Computed values

When one impact of a neutral 50 eV Ar atom on (0001) surface of α-quartz SiO2 with 9.7 geminal silanols per nm², after 6.3 OH/nm² have been substituted by Cl (θ = 0°, aim point 0.1 Å from the topmost Si atom, impact parameters 1.97 Å to Cl at 2.7 Å above the top and 1.32 Å to H at 1.7 Å above the top, T = 0 K) is calculated with r2SCAN molecular dynamics (remark: the total energy wasn't well conserved; one trajectory, not a mean), the kinetic energy of the remaining atoms at the end of the simulation (543 fs) is 7.31 eV, the change in potential energy ΔU at the end of the trajectory, t = 543 fs is 10.49 eV and the heat carried away to the surrounding material via damping during the entire 543 fs simulation is 31.17 eV.

When Bi on As's site at the As core of the perfect 60° dislocation in GaAs (space group F-43m) (Burgers vector 1/2⟨110⟩, line along ⟨110⟩, glide plane (111), core structure: glide set, with a 5/7 ring and a single period, one defect per 16.0 Å of line) is calculated with r²SCAN, the shortest bond length of Bi at the dislocation core in the 0 charge state is 2.67 Å, the Loewdin partial charge of the bismuth atom at the dislocation core, for overall defect charge 0 is 0.20 e, the distance from the dislocation core center to the most stable site, q = 0 is 3.5 Å and the percentage excess in Voronoi volume, in the pristine core, at its preferred site in charge state 0 is 9.4 %.

When the splitting of surface-bound H2O2 into surface-bound OOH and one hydrogen adatom on iridium (111) precovered with methylcyclopentadienyl at an areal density of 1.9 nm⁻² (cell cross-section 1.61 nm^2) is calculated with optB88-vdW//rev-vdW-DF2 (remark: the same calculation in rev-vdW-DF2 missed its lab check on clean surfaces' barriers; an adsorbed state may be short-lived), the Ea of the reverse step, with the products adsorbed apart as the reference is 0.70 eV.

When a Si atom (bonded to 3 O at 1.60 to 1.65 Å and 1 Si at 2.39 Å; 1.3 Å from the defect's centre; 6.2 Å into the amorphous HfSiO4 from the interface) at an O vacancy (charge 0; 5.7 Å into the amorphous HfSiO4 from the interface) in a stack of HfSiO4 on Si(001) is calculated with PBEsol ΔSCF on HSE06 geometries (remark: atoms' shifts narrowly missed their lab check; one small model of the interface; the frozen core made Si's shifts 12% too large in test molecules), the ΔBE (Si 2p, same atom, with defect minus without) is -0.50 eV, the initial-state part of the defect-induced Si 2p BE shift (same atom, with vs. without the defect) is -0.09 eV and the contribution of final-state screening to the silicon 2p XPS shift compared with the same atom without the defect is -0.41 eV.

We ran r2SCAN ΔSCF on HSE06+D3(BJ) geometries on an O atom (bonded to 4 Hf at 2.06 to 2.44 Å; 4.2 Å from the defect's centre; 4.0 Å into the amorphous HfO2 from the other interface) at an O vacancy (charge +2; 6.1 Å into the amorphous HfO2 from the interface) in a stack of single-layer MoS2 with an amorphous HfO2 overlayer (remark: atoms' shifts narrowly missed their lab check; one small model of the interface; includes a wider rearrangement of the stack) and found that its ΔBE (O 1s, same atom, with defect minus without) is 0.86 eV.

We ran HSE06 ΔSCF on r2SCAN+rVV10 geometries on a surface Ti atom (bonded to 4 O and Cl, and to F of the adsorbate; 2.6 Å below the adsorbate-free surface's top heavy atom) beside reacted F2 (split into 2 × F (on Ti)) on chlorinated rutile TiO2(110), with 2.6 terminal Cl and 2.6 bridging Cl per nm² (coverage = 0.87/nm2) (remark: its lab check passed, but had no case like this; its calibration, in a metal, may not carry over; other products may be lower; less sure, as electrons probably drifted into a level that the hole pulls down; less sure for a transition metal in a compound) and found that its Ti 2p3/2 binding energy (referenced to the vacuum level of the adsorbate-free surface, calibrated to one measured line) is 464.69 eV.

When the N–B complex (N_i–B_Ga) in hexagonal gallium(III) nitride (charge +1, Cs symmetry, atom: the defect's N, with 1 N, 1 B and 1 Ga as neighbours) is calculated with r²SCAN, the single-atom spring constant k_max along the stiffest direction with all other atoms clamped is 61.4 eV/Å², the on-site force constant along the intermediate principal axis (all other atoms fixed) is 12.1 eV/Å² and the smallest eigenvalue of the on-site force-constant matrix with all other atoms held fixed is 6.71 eV/Å².

When the aqueous cleavage of the Si-O bond of SiF3-OSn(OH)3 (a cluster model of a silicate of Sn) by HF2⁻ (3 further explicit waters, etchant at 1 mol/L, associative path) is calculated with LC-ωPBE-D3(BJ)/SMD//B3LYP-D4 (remark: this method missed its lab check; includes the metal's uptake of water; the metal may hold too few waters; forms with a further bridge, which can be much lower, were left out), the G(INT3, adduct) − G(separated reactants) at 25 °C is -63.4 kJ mol⁻¹, the Gibbs free energy of the fourth intermediate (adduct) relative to the separated reactants at 25 °C is -63.8 kJ mol⁻¹, the free energy of TS5 (Si-O bond breaking) at 25 °C with respect to the separated reactants is -33.1 kJ mol⁻¹ and the ΔG(separated reactants → product complex) at 25 °C is -79.4 kJ mol⁻¹.

When the reaction W-O + HBr → W-Br + H-O of one molecule with one W-O bond in WO3 in the amorphous state (single reaction site picked for a low TS: breaking bond 2.02 Å, first shell of attacked W 5 O, first shell of leaving O 2 W, angle at leaving atom 145°) is calculated with r2SCAN+rVV10 (remark: a learned potential made the glass; its cells are open ones, with large voids; the molecule splits at another bond first; the attacked bond doesn't fully break), the computed Eg(Γ) of the product cell is 1.82 eV.

When Zn on Ge's site in rutile GeO2 (space group P42/mnm) (net spin 1 μB at charge -1 and 0 μB at charge -2) is calculated with HISS (remark: this method missed its lab check), the ε(-/2-) − Ev is 1.28 eV and the Ec − ε(-/2-) is 3.76 eV.

When interstitial N in ZrSiO4 (space group I41/amd) (in the lowest form on its migration path) is calculated with HSE (remark: not checked against measurements), the lowest eigenvalue of the elastic dipole tensor in charge state +3, with the Fermi level at the VBM (positive for lattice expansion) is 2.3 eV, the second-largest principal value of the elastic dipole tensor Pij at q = +3 with the Fermi level at the valence band edge (positive sign for expansion) is 14.3 eV and the highest principal component of the elastic dipole tensor, P_max (charge state +3, Fermi level at the valence band maximum, positive for expansion of the host) is 20.1 eV.

We ran r²SCAN on an In atom (bonded to 5 O; 4.00 Å from the defect) at interstitial H (charge -1; as H on metal; nearest metals Zn at 1.6 Å, Zn at 1.7 Å, In at 2.8 Å, Zn at 2.8 Å and Zn at 3.3 Å) in amorphous In-Zn-O with In:Zn = 1:2 (remark: such values missed their lab check, which had only other elements; a learned potential made the glass; usually not the lowest form at this charge) and found that its ¹¹⁵In C_Q is -109 MHz and its η (EFG) is 0.80.

When a Ga atom (bonded to 5 O; to 4 O without the defect; 3.07 Å from the defect) at interstitial H (charge +1; as a hydroxyl; nearest metals Ga at 2.4 Å, Ga at 2.5 Å, Ga at 2.6 Å, Ga at 2.8 Å and Ga at 3.1 Å) in amorphous In-Ga oxide (In:Ga = 1:5) is calculated with LAK on r2SCAN geometries (remark: such values missed their lab check; a learned potential made the glass; includes a lasting rearrangement of the glass), the ⁷¹Ga QCC (C_Q) is -11.4 MHz.

When Zn diffusion along the coincidence interface between Mo (110) and the (0001) face of β-Si3N4 (lattices matched 15:2 by surface cells, in-plane rotation 19.5°, Si3N4 lattice strained to fit by 3.6% and 1.5%) is calculated with GGA-PBEsol (remark: the same calculation in r2SCAN missed its lab check; an idealized interface), the diffusion activation energy along [-111], including any defect formation is 3.55 eV, the diffusion activation energy along [1-12], including any defect formation is 3.55 eV, the minimum activation energy over directions, referenced to bulk diffusion is -0.63 eV and the effective boundary activation energy with segregation, Qgb + E_seg, minus the bulk activation energy (lowest-Q direction) is -1.33 eV.

When trifluoroacetylacetone (enol) adsorbed on bare monoclinic ZrO2(-111) (coverage 0.75 per nm², intact) is calculated with r2SCAN+rVV10 (remark: not checked against measurements; at best metastable, as a reacted form is lower in r2SCAN+rVV10), the adsorption energy E_ads (negative = exothermic) is -2.30 eV.

When the recoil ejection of F from the surface of fluorinated monoclinic HfO2(-111) at a coverage of 18.3 F nm⁻² (kick 25° from the outward normal at a random open azimuth to the outermost F, which has 1 F-Hf bond to the surface, 1.31 nm² cell at 0 K, single trajectory after a 8.179 eV recoil) is calculated with r2SCAN molecular dynamics, the peak restoring force on F is 3.89 eV/Å, the upward shift of the fluorine atom where the force is largest is 0.40 Å, the zenith angle of the direction of travel as the ejected F clears the surface is 31 °, the lateral translational energy of F upon detachment from the surface is 0.46 eV, the instantaneous kinetic energy of the substrate atoms as the F breaks clear is 0.15 eV and the max atomic displacement (slab atoms, at the time of F escape) is 0.25 Å.

When the Au–vacancy pair (V_Nb–Au_Nb) in niobium metal (Nb) (space group Im-3m, cubic) (lowest-energy state along the hop path) is calculated with RPBE (remark: the same calculation in PBEsol missed its lab check), the trace of the relaxation volume tensor is -8.8 Å3.

When the hydrolysis of the Si-Si bond in SiH(SiH3)2-SiH3 (a cluster model of silicon) in aqueous solution (no further explicit solvent waters, etchant at 1 M, direct pathway, no adduct) is calculated with ωB97M-V/C-PCM//B3LYP-D4 (remark: this method missed its lab check), the activation free energy at 25 °C (largest rise from the reactants or any earlier minimum) is 183.6 kJ mol⁻¹ and the log10 k (Eyring, per bond, k in s⁻¹, 25 °C, pure water) is -19.4.

We ran r²SCAN on the Si–C complex (Si_In–C_P) in zinc-blende indium(III) phosphide (charge 0, C3v symmetry, local vibrational mode: the 5th highest of 6 found about its light atoms, in a phonon gap) (remark: its lab check passed, but had no case like this; further local modes may be missing) and found that its mode frequency (harmonic) is 229 cm-1, its harmonic LVM frequency (defect carbon as ¹³C instead of ¹²C) is 228 cm-1 and its harmonic wavenumber for ²⁸Si → ³⁰Si isotopic substitution at the Si atom of the defect is 227 cm-1.

We ran LDA on polar Pca2₁ HfO2 containing Gd on 6.25% of cation sites together with compensating O-site vacancies on 1.56% of O sites (uniform switching through the tetragonal structure, (111) film, ε_biax = -2%, one quasirandom Hf30Gd2O63 cell) (remark: not checked against measurements) and found that its energy barrier for polarization reversal is 54.3 meV per formula unit, its relative energy of the reversed state (initial state = 0, dopants not redistributed) is 25.6 meV per formula unit and its switched charge density along c divided by two (Ps) is 54.1 μC/cm².

We ran PBEsol on HSE06 geometries on Ni on Si's site in 3C-SiC (space group F-43m) (3C polytype, charge +1, spin 1/2, about C3v symmetry, nucleus: Si with 4 C at 1.87 to 1.89 Å, 3.13 Å from the atom with the most spin, mean of 3 alike) and found that its Voronoi spin population of the atom is 0.015 electrons.

When an O atom (bonded to 2 Ga and 1 Zn at 1.87 to 1.96 Å) in amorphous Ga-Zn-O with Ga:Zn = 1:1 (pristine structure from quench run 7) is calculated with r²SCAN (remark: such values missed their lab check; a learned potential made the glass), the ¹⁷O quadrupolar coupling constant C_Q is 6.41 MHz and the η (EFG) is 0.28.

We ran RPBE//r2SCAN+rVV10 on initially clean NiAl(110) after adsorption of 13.0 S atoms per nm² (0.92 nm^2 surface supercell) (remark: a rebuilt layer, which a real surface needn't reach; r2SCAN+rVV10 missed its lab check on level shifts; r2SCAN+rVV10's magnetism here may be an artefact) and found that its modification-induced work function change, ΔΦ is 0.62 eV.

We ran r2SCAN + harmonic transition-state theory on a Si dangling bond (backed by two Si and one O) near the interface of Al2O3 on Si(001) (0.6 Å into the Si from interface 2, the lower (001) face of Si against Al2O3, total charge 0, reaction: Si-H → bare Si + H on a nearby anion) (remark: one path at one site in one model; only H's modes are counted; no tunnelling; the same calculation in HSE06 missed its lab check) and found that its KIE (kH/kD) of the forward reaction at 125 °C is 2.2, its KIE (kH/kD) of the forward reaction at 400 °C is 1.7, its kH/kD for the reverse reaction at 125 °C is 4.4 and its kH/kD for the reverse reaction at 400 °C is 2.5.